Computed values

RPBE//rev-vdW-DF2 gives COOH on (010)-oriented NiSi with a mixed Ni/Si terminating layer (crystal axes chosen so that b < a < c) (remark: the same calculation in rev-vdW-DF2 missed its lab check) a formation energy taking H₂O(g), CH₄(g) and H₂(g) as reference states of 1.85 eV.
r2SCAN+rVV10//rev-vdW-DF2 gives the CCCHCHCH ring adsorbed on Al/Ir-terminated IrAl(110) (remark: the same calculation in rev-vdW-DF2 missed its lab check) a formation energy relative to CH₄(g) and H₂(g) of 6.70 eV.